DFT results

r2SCAN predicts that half-Heusler NbCoSb (F-43m) (+2.4% biaxial strain in the (001) plane, other dimensions held) (remark: doubtful: the average over energy may be far from the value at the Fermi level itself, and can even change the other way) has an electronic density of states near the Fermi level (within about 0.2 eV) of 1.518 states/eV per atom.

LDA predicts that InNa3 (I4/mmm) (at a pressure of 6 GPa) has an electronic density of states near the Fermi level (within about 0.2 eV) of 0.476 states/eV per atom and an average Fermi velocity of 6.329 10⁵ m/s.

optB86b-vdW predicts that AlLi (Fd-3m) (using the LiIn cell parameters) has an electronic density of states near the Fermi level (within about 0.2 eV) of 0.231 states/eV per atom and an average Fermi velocity of 5.715 10⁵ m/s.

revTPSS predicts that Al3Mo (P4/mmm) (using the CoAl3 cell parameters) has an electronic density of states near the Fermi level (within about 0.2 eV) of 0.510 states/eV per atom and an average Fermi velocity of 5.429 10⁵ m/s.